DFT results

a-In₂O₃, In atom (bonded to 6 O; 3.83 Å from the defect) at an O vacancy (charge +2; the missing O was bonded to 3 In; nearest metals In at 2.5 Å, In at 2.9 Å, In at 3.2 Å, In at 3.6 Å and In at 3.8 Å) by r2SCAN (remark: such values missed their lab check, which had only other elements; a learned potential made the glass; includes a lasting rearrangement of the glass) → ¹¹⁵In quadrupolar coupling constant C_Q -53 MHz, EFG asymmetry parameter η 0.29